titanium gallium antimonide (TiGaSb) (No. 43), +2.4% (010) biaxial strain, out-of-plane dimension fixed | PBEsol | mean distance to the nearest neighbour 2.745 Å | shortest distance from Ti to its first shell of neighbours 2.733 Å | longest distance from Ti to its first shell of neighbours 3.507 Å
SbFeO3 (R3m), +1.5% uniaxial strain along [0001], other dimensions held | r2SCAN | mean distance to the nearest neighbour 1.941 Å | shortest distance from Fe to its first shell of neighbours 1.920 Å | longest distance from Fe to its first shell of neighbours 1.920 Å
ordered Mg0.75Zn0.25O (No. 65), uniaxially strained by -2.4% along [010], zero transverse strain | PBE | mean distance to the nearest neighbour 2.079 Å | shortest distance from Zn to its first shell of neighbours 2.101 Å | longest distance from Zn to its first shell of neighbours 2.169 Å
Ti2Mo2C3Si (P63/mmc), -2.4% biaxial strain in the (0001) plane, other dimensions held | PBE | mean distance to the nearest neighbour 2.167 Å | shortest distance from Ti to its first shell of neighbours 2.056 Å | longest distance from Ti to its first shell of neighbours 2.056 Å
ordered In0.75Ga0.25P (No. 8), at the lattice parameters of In3GaAs4 | PBEsol | mean distance to the nearest neighbour 2.540 Å | mean distance from the P site to its 4 nearest neighbours 2.592 Å
ordered Ba0.5Sr0.5ZrO3 (No. 25), under uniaxial strain of -1.2% in the [001] direction | LDA (remark: doubtful: the cell's symmetry or starting geometry may have kept it from a lower structure) | mean distance to the nearest neighbour 2.222 Å | shortest distance from Zr to its first shell of neighbours 2.043 Å | longest distance from Zr to its first shell of neighbours 2.090 Å | mean transverse strain 0.266 %
tetragonal PbTiO3, uniaxially strained by +1.6% along [110], zero transverse strain | PBEsol | mean distance to the nearest neighbour 2.003 Å | shortest distance from Pb to its first shell of neighbours 2.508 Å | longest distance from Pb to its first shell of neighbours 2.829 Å
platinum nickel silicide (PtNi3Si4) (No. 146), -4.5% (0001) biaxial strain, out-of-plane dimension fixed | PBE | mean distance to the nearest neighbour 2.327 Å | shortest distance from Pt to its first shell of neighbours 2.414 Å | longest distance from Pt to its first shell of neighbours 2.767 Å
BaPd2Sb2 (P4/mmm), +2% biaxial strain in the (001) plane, other dimensions held | PBEsol | mean distance to the nearest neighbour 2.903 Å | shortest distance from Sb to its first shell of neighbours 2.728 Å | longest distance from Sb to its first shell of neighbours 3.143 Å
ordered GaAs0.8Sb0.2 (No. 8), at the lattice parameters of In5As4Sb | PBEsol | mean distance to the nearest neighbour 2.635 Å | mean distance from the Ga site to its 4 nearest neighbours 2.668 Å
ordered Ta0.25Nb0.75N (No. 187), +1.5% (10-10) biaxial strain, out-of-plane dimension fixed | PBEsol | mean distance to the nearest neighbour 2.206 Å | shortest distance from N to its first shell of neighbours 2.206 Å | longest distance from N to its first shell of neighbours 2.230 Å
GeSiS4 (I-4), +3% uniaxial strain along [001], other dimensions held | PBE | mean distance to the nearest neighbour 2.176 Å | shortest distance from Si to its first shell of neighbours 2.157 Å | longest distance from Si to its first shell of neighbours 2.157 Å